Computed values

1. KLaI4 (P4/mmm): r²SCAN direction-averaged hole mass mh (harmonic mean) 0.699 mₑ, polycrystalline shear modulus in the Voigt-Reuss-Hill approximation 8.07 GPa, Hill Young's modulus EH 21.32 GPa, elastic constant C11 38.08 GPa, elastic constant C12 26.67 GPa, elastic constant C13 7.46 GPa
2. trigonal BaMg2P2O8 (P-3, #147), (0001) biaxial strain, ε = -1%: HSE06 (remark: doubtful) direction-averaged hole mass mh (harmonic mean) 5.704 mₑ
3. hexaiodobenzene (C6I6): r²SCAN+D3(BJ) direction-averaged hole mass mh (harmonic mean) 1.587 mₑ
4. K2AuCuSe2 (C2/m), +1.5% biaxial strain in the (010) plane, other dimensions held: GGA-PBEsol (remark: doubtful) direction-averaged hole mass mh (harmonic mean) 0.384 mₑ
5. trigonal InScB2N4 (P3m1, #156): LDA direction-averaged hole mass mh (harmonic mean) 0.665 mₑ
6. Pb3O4 (P42/mbc), -3.6% uniaxial strain along [110], other dimensions held: GGA-PBEsol direction-averaged hole mass mh (harmonic mean) 0.954 mₑ, total energy per atom referenced to zero strain 6.611 meV per atom, uniaxial stress (+ tensile, − compressive) -2.959 GPa
7. tetragonal Cd2HgZn2Te5 (I-4m2, #119): TASK direction-averaged hole mass mh (harmonic mean) 0.235 mₑ
8. monoclinic Na2ScAsSe2S2 (P2/m, #10): optPBE-vdW direction-averaged hole mass mh (harmonic mean) 0.428 mₑ
9. triclinic C18H10Cl2 (P-1, #2), 6 GPa: r²SCAN+D3(BJ) (remark: doubtful: two programs disagree under rVV10) direction-averaged hole mass mh (harmonic mean) 1.762 mₑ
10. cubic Ne (Im-3m, #229): HSE06+D3 (remark: doubtful: two programs disagree under rVV10) direction-averaged hole mass mh (harmonic mean) 6.025 mₑ
11. orthorhombic Tl2PdF3I (Amm2, #38): GGA-PBEsol (remark: doubtful) direction-averaged hole mass mh (harmonic mean) 1.008 mₑ
12. anticotunnite Li2O, under uniaxial strain of -0.75% in the [001] direction: PBEsol+D3(BJ) (remark: doubtful) direction-averaged hole mass mh (harmonic mean) 1.496 mₑ
13. monoclinic InSc3O6 (Cm, #8): GGA-PBEsol direction-averaged hole mass mh (harmonic mean) 2.728 mₑ
14. C10H6Cl2N2S2 (P-1), at 3 GPa: rVV10 direction-averaged hole mass mh (harmonic mean) 3.806 mₑ
15. monoclinic SiO2 (P2_1, #4), [100], [010] shear strain component = +3%: GGA-PBEsol direction-averaged hole mass mh (harmonic mean) 2.347 mₑ, total energy per atom referenced to zero strain 0.997 meV per atom, shear stress 0.693 GPa
16. CdSnO2 (Pmm2): r²SCAN direction-averaged hole mass mh (harmonic mean) 0.307 mₑ
17. Y2ScGaN4 (Cmmm): LMBJ direction-averaged hole mass mh (harmonic mean) 0.450 mₑ
18. hexagonal close-packed Ar: r²SCAN+rVV10 direction-averaged hole mass mh (harmonic mean) 2.510 mₑ
19. orthorhombic Ge2H6O2Te (Cmcm, #63): PBEsol+D3(BJ) (remark: doubtful) direction-averaged hole mass mh (harmonic mean) 2.621 mₑ
20. hexagonal GaAlSe2 (P-6m2, #187): rev-vdW-DF2 direction-averaged hole mass mh (harmonic mean) 0.298 mₑ, median optical transition energy 4.652 eV
21. orthorhombic MgCdSi2As4 (Aem2, #39): TASK (remark: doubtful: the gap is so narrow that the bands may be inverted) direction-averaged hole mass mh (harmonic mean) 0.519 mₑ
22. monoclinic Cd3SbCl3 (Pm, #6): MS-PBEl direction-averaged hole mass mh (harmonic mean) 0.244 mₑ
23. Pb2ScBiO6 (R-3), +1.5% uniaxial strain along [0001], other dimensions held: r²SCAN (remark: doubtful) direction-averaged hole mass mh (harmonic mean) 1.622 mₑ
24. trigonal Pb2Cd2SSe3 (P3m1, #156): GLLB-SC direction-averaged hole mass mh (harmonic mean) 0.643 mₑ
25. rosiaite (PbSb2O6), (0001) biaxial strain, ε = -3%: LAK direction-averaged hole mass mh (harmonic mean) 0.660 mₑ, total energy per atom referenced to zero strain 26.14 meV per atom, mean in-plane normal stress in the tension-positive convention -9.147 GPa
26. rhombohedral LaCoH6 (R-3m, #166): GGA-PBEsol (remark: doubtful) direction-averaged hole mass mh (harmonic mean) 4.434 mₑ
27. triclinic Sb4Ta2O11 (P-1, #2), +3% biaxial strain in (001), no Poisson relaxation: r²SCAN direction-averaged hole mass mh (harmonic mean) 2.216 mₑ, total energy per atom referenced to zero strain 10.75 meV per atom, mean in-plane normal stress in the tension-positive convention 3.607 GPa
28. Au2Bi2O2SSe (P4mm): TASK direction-averaged hole mass mh (harmonic mean) 0.416 mₑ
29. tetragonal Ba2AgAuTe2F2 (P-4m2, #115): r²SCAN direction-averaged hole mass mh (harmonic mean) 0.495 mₑ
30. triclinic ScPS4 (P-1, #2): GLLB-SC direction-averaged hole mass mh (harmonic mean) 1.299 mₑ
31. triclinic Rb4BeAsP (P1, #1): MS1 (remark: doubtful) direction-averaged hole mass mh (harmonic mean) 2.079 mₑ
32. Ga2BPAs2 (Imm2), +3% biaxial strain in the (001) plane, other dimensions held: vdW-DF-cx direction-averaged hole mass mh (harmonic mean) 0.139 mₑ